DFT results

Compound & Symmetry & System & Functional & Remark & Surface energy γ [J/m²] & expt. \\
\hline
monoclinic ZrO2 & P21/c & (010) surface, 7.8 Å film & r2SCAN+rVV10 & doubtful: it includes the strain energy of another functional's geometry & 2.8 & ZrO2 (monoclinic, P21/c): mean surface energy = 3.4 J/m² (surface enthalpy, anhydrous surface, averaged over facets, calorimetry on nanoparticles) \\
face-centered cubic Li(001) & - & film thickness 15.1 Å & revPBE & - & 0.5 & - \\